Simulation summary

the titanium niobium nitride TiNbN₂ in Pmm2 was studied in r2SCAN, where its polycrystalline shear wave velocity equals 5.157 km s⁻¹ and its Debye temperature from elastic constants equals 782.5 K.

body-centered cubic Ta was studied in TPSS, where its N(E) within ~0.2 eV of E_F equals 1.337 states/eV per atom and its average v_F equals 5.974 10⁵ m/s.

the gallium indium nitride GaIn₅N₆ in Amm2 was studied in LAK, where its calculated smallest direct gap equals 0.805 eV.

Within LDA, Ge₂SbGaS₅ in P3m1 is found to have an E_form of -0.43 eV atom⁻¹.

ZrSn2PtTe8 in C2/m was studied in PBEsol, where its N(E) within ~0.4 eV of E_F equals 0.492 states/eV per atom.

t-HfO₂ was studied in MS2 (remark: doubtful: it includes the strain energy of another functional's geometry), where its energy relative to the fluorite phase equals -33.80 meV atom⁻¹.

Within PBE, SiSn in P3m1 is found to have a calculated density of 4.381 g/cm³, an average nearest-neighbour interatomic distance of 2.545 Å, a cell length a of 4.256 Å, a c-axis length of 10.64 Å and a mean distance d_avg of the 4 nearest atoms from the Sn site of 2.729 Å.

Within LAK, Ag₃PS₄ in Pmn2₁ is found to have a hole effective mass m_h* harmonically averaged over directions of 0.867 m_0.

Al3InN4 in Pm-3m was studied in PET-MAD-S 1.6 (machine-learned potential), where its B_0 equals 254 GPa.

Within PBE+D3, the bismuth antimonide Bi₄Sb in I4/mmm (remark: without LO-TO splitting) is found to have a highest phonon wavenumber at q = 0 (without LO–TO splitting) of 76 cm⁻¹.

Within PET-OMat-S (machine-learned potential), ordered Sn₀.₅Si₀.₅O₂ in P2₁ (pressure: 5 GPa) is found to have a volume per atom of 12.3 A^3/atom.

the Ti-W-Ni-Cu compound Ti₂W₂NiCu₃ in I4mm was studied in EAM (force field) (remark: doubtful: it relaxed to a cell whose proportions differ from the given one's by over 8%; without LO-TO splitting), where its highest phonon wavenumber at q = 0 (without LO–TO splitting) equals 278 cm⁻¹.

Within PBE+D3(BJ), the vanadium rhenium sulfide VReS₄ in P3̄m1 (biaxially strained by +1.5% in the (0001) plane) is found to have a net spin moment of 0.11 μB/atom.

monoclinic NaOH (biaxially strained by +2.25% in the (010) plane) was studied in HSE06@PBE, where its calculated bandgap equals 4.66 eV.

A free-standing 2D crystal of MoTeSe was studied in PBEsol, where its average nearest-neighbour interatomic distance equals 2.599 Å, its thickness excluding van der Waals radii equals 3.865 Å, its cell length a equals 3.318 Å, its unit-cell parameter b equals 5.732 Å and its mean distance d_avg of the 6 nearest atoms from the Mo site equals 2.630 Å.

Within PBE+U, LaMn6CoO12 in C2/m is found to have a calculated E_CBM − E_VBM over the mesh k-points only (may exceed the true E_g, taken as 0 if below 0.1 eV) of 0.00 eV.